Calculated properties

We ran PBEsol+D3(BJ) on monoclinic CuF3 (C2/m) (-2.4% biaxial strain parallel to (001), zero out-of-plane strain) and found that its net moment is 0.5 μB/atom.
We ran r2SCAN on monoclinic Na2YBiTe3Se (Pm) (+2% biaxial strain parallel to (010), zero out-of-plane strain) and found that its mean distance to the nearest neighbour is 3.048 Å, its shortest distance from Bi to its first shell of neighbours is 3.028 Å and its longest distance from Bi to its first shell of neighbours is 3.223 Å.
When monoclinic Nb6C2ON3 (Cm) is calculated with RPA@r2SCAN, the energy of mixing from Nb3CN2 and Nb3CO2 in the Amm2 structure is -52.17 meV/atom.
We ran MACE-MPA-0 (machine-learned potential) on tetragonal Y4LiZn (P4/mmm) and found that its volume is 27 Å³/atom.